a cubic YScPd2(110) slab (space group #225) (9.5 Å thick film) was studied in r²SCAN, where its surface energy equals 1.10 J/m².
Na substituting for La in delafossite LaCuO2 (space group R-3m) (1 in 8) was studied in GGA-PBEsol, where its substitution energy equals 6.84 eV.
Within r²SCAN, a (10-10) film of Zr2NiZn3 (slab thickness of about 9 Å, indexed in the ordered cell, Zn atoms nearest the surface replaced with Hg) is found to have a density of states within about 0.2 eV of the Fermi level of 0.681 states/eV per atom, a spin polarisation near the Fermi level of 5.85 % and a largest spin moment on one atom of 0.778 μB.
Within GGA-PBEsol, an orthorhombic VPd(100) slab (space group #62) (13.8 Å thick film) (remark: doubtful) is found to have a work function of 4.64 eV.
Al_Ti^{0} in hexagonal Zr2TiAl3 (space group #194) (relative to the pure elements, supercell of 36 atoms) was studied in r²SCAN+SOC, where its defect formation energy equals -1.05 eV.
Within OFR2, monoclinic ordered Sc2Te1.5Se1.5 (space group #5) (remark: doubtful) is found to have a mean electron mass of 1.06 electron masses.
Within r²SCAN+D3(BJ), the (11-20) surface of Zr3NbC2N2 (space group P-6m2) (7.9 Å film) is found to have a density of states within about 0.2 eV of the Fermi level of 0.445 states/eV per atom.
Within PBEsol+D3(BJ), P_Ga^{0} (site 7 of 8) in trigonal ordered GaP0.25As0.75 (space group #156) (relative to the pure elements, supercell of 48 atoms) (remark: doubtful: it includes the strain energy of another functional's geometry) is found to have a defect formation energy of 2.35 eV.